Compound & Case & Theory & Remark & Result \\
\hline
pristine α-Al2O3(0001) & F atom (bonded to Al of the surface; F-surface Al 1.64 Å) of reacted MoF6 (split into F4Mo (on Al and O) and 2 × F (on Al)), areal coverage of 0.73 per square nanometer & r2SCAN ΔSCF on r2SCAN+rVV10 geometries & its lab check passed, but had no case like this; other products may be lower & F 1s BE (vs. E_vac of the adsorbate-free surface, one-point calibration to experiment) 689.44 eV \\
fluorinated monoclinic HfO2(001), with 7.6 bridging F per nm² & surface F atom (bonded to 2 Hf; level with the surface's top heavy atom; one of 4 alike) & PBEsol ΔSCF on r2SCAN+rVV10 geometries & its lab check passed, but had no case like this; one of several forms of this termination; the surface is metastable, as it has a lower form & binding energy Eb of the fluorine 1s level with respect to the vacuum level on a scale anchored to one measured peak 690.87 eV \\
Ru(0001)-(2×2) with 0.25 ML of O in hcp sites & F atom (bonded to Mo; one of 3 alike) of intact adsorbed MoF6, areal coverage of 0.99 per square nanometer & RPBE ΔSCF on r2SCAN+rVV10 geometries & its lab check passed, but had no case like this; partly dissociated, with a bond stretched by over 18% & EB(F 1s) (EF = 0, calibrated to one experimental line) 683.27 eV \\
fully H-covered Si(111) (one terminal H per top Si) & F atom (bonded to Si of the surface; accepting an H bond from F) of reacted XeF2 (split into Xe (with no bond to the surface), F (on Si) and HF (with H from the slab, with no bond to the surface)), areal coverage of 0.87 per square nanometer & PBEsol ΔSCF on r2SCAN+rVV10 geometries & its lab check passed, but had no case like this; other products may be lower & F 1s BE (vs. E_vac of the adsorbate-free surface, one-point calibration to experiment) 690.65 eV \\
(101) face of alpha-cristobalite (SiO2) bearing 4.9 silicon-bonded CH3 groups per square nanometer & F atom (in F2N; bonded to N; one of 2 alike) of reacted NF3 (split into CH3F2N (with CH3 from the slab, with no bond to the surface) and F (on Si)), areal coverage of 0.61 per square nanometer & r2SCAN ΔSCF on r2SCAN+rVV10 geometries & its lab check passed, but had no case like this; other products may be lower & F 1s BE (vs. E_vac of the adsorbate-free surface, one-point calibration to experiment) 691.97 eV \\